NiCo2FeB4 (space group Amm2, no. 38), neutral interstitial N, 24-atom supercell, referenced to the pure elements by r2SCAN (remark: doubtful) => ΔEf 4.15 eV
GeSi5N8 (space group R-3m), neutral Si vacancy (6-fold site), 28-atom cell, from the pure elements by MACE-MPA-0 (machine-learned potential) => ΔEf 8.35 eV